Crystal, Symmetry, System, experiment, Functional, Remark, Result
La₂O₆ScY, P3̄m1, -, -, DFT (PBE), doubtful, hole effective mass (harmonic mean over directions) 3.524 m_e
ClH₂LiO, Cmcm, on the lattice of LiH2OBr, -, PBEsol+D3, doubtful, hole effective mass (harmonic mean over directions) 1.849 m_e
AsF₆KRb₂, Fm3̄m, +1.5% shear strain between [001] and [110], -, DFT-LDA, doubtful, hole effective mass (harmonic mean over directions) 1.849 m_e
AlGa5N6, P-6m2, -, -, r²SCAN+D3(BJ), doubtful, hole effective mass (harmonic mean over directions) 1.855 m_e
LiAlBr4, Cmmm, -, -, r2SCAN meta-GGA, -, hole effective mass (harmonic mean over directions) 1.096 m_e
In6ClBr5, C2/m, -, -, DFT (PBEsol), doubtful, hole effective mass (harmonic mean over directions) 0.166 m_e
HfO₆Pb₂Ti, P4/mmm, -, -, DFT (PBEsol), doubtful: the differences between the cells may be largely numerical noise or rounding, hole effective mass (harmonic mean over directions) 0.444 m_e
MgO₂Pb, P4mm, -, -, rev-vdW-DF2, doubtful, hole effective mass (harmonic mean over directions) 1.166 m_e
CdMg₃O₆Zn₂, Cm, -, -, PBEsol+U, doubtful, hole effective mass (harmonic mean over directions) 1.279 m_e
AlB₃Ga₂N₆, R3, at 3 GPa, -, DFT-LDA, -, hole effective mass (harmonic mean over directions) 1.130 m_e
SnPbO3, Amm2, -1.2% biaxial strain in the (001) plane, -, AM05, doubtful, hole effective mass (harmonic mean over directions) 0.985 m_e
LiO₄PZn, I4̄, +2% uniaxial strain along [001], -, DFT (PBE), -, hole effective mass (harmonic mean over directions) 2.748 m_e
Be₃O₄Zn, Amm2, "+2.25% uniaxial strain along [010], other dimensions held", -, r2SCAN meta-GGA, -, hole effective mass (harmonic mean over directions) 1.380 m_e
cubic K2TeCl6, Fm-3m, at 1 GPa, -, r2SCAN meta-GGA, -, hole effective mass (harmonic mean over directions) 1.613 m_e
MgZn7S6Se2, P3m1, -, -, PBEsol+D3(BJ), -, hole effective mass (harmonic mean over directions) 0.392 m_e
Ge2SSe, Pmn21, -, -, DFT-LDA, -, hole effective mass (harmonic mean over directions) 0.298 m_e
BePbF4, Pnma, at 2 GPa, -, r2SCAN meta-GGA, doubtful, hole effective mass (harmonic mean over directions) 4.211 m_e
CdSnO2, P4/nmm, at 2 GPa, -, DFT-LDA, -, hole effective mass (harmonic mean over directions) 0.778 m_e
CuPt-type In₀.₅Ga₀.₅P, -, "+1.5% uniaxial strain along [0001], other dimensions held", -, GLLB-SC, -, hole effective mass (harmonic mean over directions) 0.212 m_e
SnSiO4, P21, at 1.5 GPa, -, DFT (PBE), -, hole effective mass (harmonic mean over directions) 4.481 m_e
Li₂NbO₆Ta, C2, -, -, WC, doubtful, hole effective mass (harmonic mean over directions) 1.462 m_e
KLiNb₂O₆, R3m, +0.8% biaxial strain in the (0001) plane, -, DFT (PBE), doubtful, hole effective mass (harmonic mean over directions) 2.333 m_e
ordered GaSe₀.₅S₀.₅, -, two-dimensional crystal, -, PBE+SOC, doubtful, hole effective mass (harmonic mean over directions) 3.368 m_e
ordered Ge₀.₅Si₀.₅O₂, Cmmm, -, -, PBE+U, -, hole effective mass (harmonic mean over directions) 1.326 m_e
LaNbO₄, Cmmm, -, -, DFT (PBE), -, hole effective mass (harmonic mean over directions) 1.345 m_e
O₄SiTi, Cmmm, -, -, DFT (PBEsol), -, hole effective mass (harmonic mean over directions) 1.773 m_e; Hill-averaged shear modulus GH 149.7 GPa; VRH Young's modulus 375.9 GPa
LuO₄Ta, P4̄m2, -, -, r2SCAN meta-GGA, doubtful, hole effective mass (harmonic mean over directions) 1.262 m_e
macedonite (O₃PbTi), -, -, -, DFT (PBEsol), -, hole effective mass (harmonic mean over directions) 0.470 m_e
Rb2NaAgTi2O6, C2, +6.75% shear strain between [001] and [010], -, r²SCAN+rVV10, doubtful, hole effective mass (harmonic mean over directions) 4.968 m_e
4H-CSi, -, +2% biaxial strain in the (11-20) plane, "unstrained CSi (4H, P63mc): hole mass = 1 m_e (density-of-states)", WC, -, hole effective mass (harmonic mean over directions) 0.652 m_e
Y2O3, P21/m, -, -, DFT-LDA, -, hole effective mass (harmonic mean over directions) 1.159 m_e
PtSSn, P2₁3, -, -, DFT (PBEsol), -, hole effective mass (harmonic mean over directions) 0.330 m_e